First-principles data

[r2SCAN meta-GGA] monoclinic KCrHfS₄ (potassium chromium hafnium sulfide) (space group P2/m): cell volume per atom = 24 Å3/atom
[r2SCAN meta-GGA] tetragonal Ti₂NbFe₅B₂ (titanium niobium iron boride) (space group P4/mbm): cell volume per atom = 11 Å3/atom
[r2SCAN meta-GGA] Sc4SbTeSe2 (space group P2/m): cell volume per atom = 23 Å3/atom
[r2SCAN+rVV10] rhombohedral SrLiTeBr (space group R-3m): cell volume per atom = 31 Å3/atom
[r2SCAN meta-GGA] orthorhombic Ca₂Rh₃Ir₂B₄ (calcium rhodium iridium boride) (space group Fmmm): cell volume per atom = 14 Å3/atom
[r2SCAN meta-GGA] tetragonal intermetallic Ru₄RhPt₄ (space group I4/mmm): cell volume per atom = 14 Å3/atom
[r2SCAN meta-GGA] orthorhombic intermetallic YPt₄ (space group Imma): cell volume per atom = 17 Å3/atom
[r2SCAN meta-GGA] MoNi2Ru (space group I-4m2): cell volume per atom = 12 Å3/atom